Q: What does GGA-PBE give for BaCdS2 (R-3m, #166) (at 6 GPa)?
A: The length of lattice vector a is 4.151 Å, the unit cell dimension c is 19.36 Å, the mass density is 5.414 g/cm^3, the average nearest-neighbour interatomic distance is 2.826 Å and the avg. NN distance at the S site (6 neighbors) is 2.896 Å.

Q: What does GGA-PBE give for ZrRuPtSi2 (I-4m2, #119)?
A: The length of lattice vector a is 3.976 Å, the unit cell dimension c is 9.989 Å, the mass density is 9.328 g/cm^3 and the average nearest-neighbour interatomic distance is 2.492 Å.